First-principles data

[hybrid DFT (HSE06)] In2AlAs3 [P63mc, #186], Sn on the In site (Sn_In) (site 1 of 2), site fraction 1/16: calculated gap between filled and empty levels = 0.000 eV